Computed values

With hybrid DFT (HSE06), we obtain for triclinic C₁₈H₁₁N₃O₂ (P1) a calculated least direct gap of 1.93 eV and a calculated band gap with spin-orbit coupling of 1.93 eV.
With hybrid DFT (HSE06), we obtain for monoclinic MnCaCl₆ (C2) a calculated least direct gap of 2.22 eV.
Calculations on orthorhombic SmSBr (Pmmn) with hybrid DFT (HSE06) (remark: 4f levels left out) yield a calculated least direct gap of 3.69 eV.
With r2SCAN+rVV10, we obtain for monoclinic K₃SbBr₆ (P2₁/c) a calculated least direct gap of 3.39 eV and a calculated band gap with spin-orbit coupling of 3.10 eV.
With DFT (r2SCAN), we obtain for triclinic HgB₄O₆F₂ (P1̄) a calculated least direct gap of 3.83 eV and a calculated band gap with spin-orbit coupling of 3.62 eV.
With hybrid DFT (HSE06), we obtain for CsCoRhS3 (P21/m) a calculated least direct gap of 2.13 eV.
With hybrid DFT (HSE06), we obtain for rhombohedral VCr₃MgS₈ (R3m) a calculated least direct gap of 1.13 eV.
With hybrid DFT (HSE06), we obtain for cubic PdMnRb₂Br₆ (Fm3̄m) a calculated least direct gap of 1.43 eV.
With r2SCAN+rVV10, we obtain for C32H30Mn2N2O10 (P-1) a calculated least direct gap of 1.02 eV.
With hybrid DFT (HSE06), we obtain for monoclinic C₂₁H₁₅FO₂S (P2₁) a calculated least direct gap of 3.63 eV and a calculated band gap with spin-orbit coupling of 3.57 eV.
With GW (G₀W₀@r2SCAN), we obtain for NaLaSe2 (R-3m) a calculated least direct gap of 4.01 eV, a quasiparticle weight at valence top of 0.77, a quasiparticle weight at conduction bottom of 0.80, a calculated band gap with spin-orbit coupling of 3.28 eV and a calculated least direct gap with spin-orbit coupling of 3.90 eV.
With hybrid DFT (HSE06), we obtain for triclinic C₁₆H₁₀Br₂O₃ (P1̄) a calculated least direct gap of 3.42 eV and a calculated band gap with spin-orbit coupling of 3.40 eV.
With hybrid DFT (HSE06), we obtain for C2H5N4Cl (P21) a calculated least direct gap of 5.21 eV and a calculated band gap with spin-orbit coupling of 5.17 eV.
Calculations on Y2Te4SO14 (P-1) with DFT (r2SCAN) yield a calculated least direct gap of 4.03 eV and a calculated band gap with spin-orbit coupling of 3.97 eV.
Calculations on trigonal SnRb₂Sb₂Se₆ (P3̄) with hybrid DFT (HSE06) yield a calculated least direct gap of 1.67 eV, a calculated band gap with spin-orbit coupling of 1.31 eV and a calculated least direct gap with spin-orbit coupling of 1.65 eV.
With DFT (r2SCAN), we obtain for monoclinic AlSc₂Na₃Se₆ (C2/m) a calculated least direct gap of 2.15 eV.